Simulation summary

r2SCAN meta-GGA predicts that TiCu$_2$Zn [Fm-3m, cubic] has a reflectance (450 nm) of 36 %, a reflectance (550 nm) of 44 %, a reflectance (633 nm) of 44 % and a reflectance (650 nm) of 45 %.